Calculated properties

| crystal | space group | system | functional | IP [eV] |
|---|---|---|---|---|
| C18H10CuN4O4 | P-1 | (01-1) facet, outermost layer H (out of CuCONH), subsurface CH, CH (out of C2H), C (out of C2H), N, C, CuCON (out of CuCONH) and C, from the bulk band edges | HSE | 6.53 |
| indium titanate | Pnma | (001) facet, outermost layer O, subsurface O and Ti, from the bulk band edges | r²SCAN | 7.81 |
| C12H12CdN12 | P-1 | (001) facet, outermost layer H (out of CH), subsurface N, C, H, C, NH, H, C, NH, C, H, H, C, NH, C, H, NH, C, H, C, N, N, CH and C, from the bulk band edges | HSE | 6.87 |
| αII-vanadyl phosphate | - | (001) facet, outermost layer O, subsurface 4 O, from the bulk band edges | r2SCAN+rVV10 | 7.95 |